* CBiO$_{3}$, 2D sheet: HSE06 ionization potential 5.92 eV
* Sr2SeBr2 in R-3m, sheet, 1 layer: PBEsol+D3(BJ)+SOC ionization potential 6.56 eV
* CsAuSe$_{3}$ in #15, (110) surface plane, t$_{film}$ = 11.0 Å: PBEsol ionization potential 5.09 eV
* ordered Mg$_{0.25}$Zn$_{0.75}$O in #11, (010) surface plane, t$_{film}$ = 4.5 Å: HSE06 ionization potential 5.26 eV
* BaGaSnH in #156, (11$\bar{2}$0) surface plane, t$_{film}$ = 11.3 Å: MS-B86bl ionization potential 3.60 eV
* K$_{2}$PdS$_{2}$ in #71, (100) surface plane, t$_{film}$ = 7.2 Å: optB88-vdW ionization potential 3.21 eV
* MgCu$_{2}$Se$_{2}$ in #166, (11$\bar{2}$0) surface plane, t$_{film}$ = 7.8 Å: r2SCAN+D3(BJ)-ATM ionization potential 5.00 eV
* H2P2ZrO6 in P-3, sheet, 2 layers: HSE06+D3 ionization potential 7.74 eV